[rev-vdW-DF2] V₃Cr₃Mn₂ (#47): density of states within about 0.4 eV of the Fermi energy = 0.624 states/eV per atom
[mTASK] Fe₃Co₅ (#166): density of states within about 0.4 eV of the Fermi energy = 0.536 states/eV per atom, spin polarization ratio near the Fermi energy = -59.32 %, largest local spin magnetic moment μ_spin = 3.162 μB
[r²SCAN] HfTi₃Al₂C₂ (#156): density of states within about 0.4 eV of the Fermi energy = 0.352 states/eV per atom
[GAM] TaW (#2), Zr_Ta (site 3 of 4), 1/16 substitution: density of states within about 0.4 eV of the Fermi energy = 0.777 states/eV per atom